Crystal & Symmetry & Case & Method & Remark & Result \\
\hline
(110) orthorhombic Cu₂InAl₃ surface & Fmm2 & 4.3 Å film & DFT (PBEsol) & - & average nearest-neighbor distance 2.515 angstrom; vertical distance between the film's topmost and bottommost nuclei 3.219 angstrom; smallest interatomic separation 2.427 angstrom \\
rhombohedral InGaAl₂O₆ & R3 & Sn-on-Al substitution (site 2 of 2), 1 in 8 & DFT (LDA) & doubtful: it includes the strain energy of another functional's geometry & substitutional energy 5.96 eV \\
InF3 & R-3c & (11-20) surface, 13.5 Å film & DFT (PBEsol) & - & electron affinity 6.73 eV \\
B-Ta₂O₅ & - & neutral O self-interstitial, 28-atom cell, Ta-rich & DFT (LDA) & doubtful: it includes the strain energy of another functional's geometry & formation energy 5.60 eV \\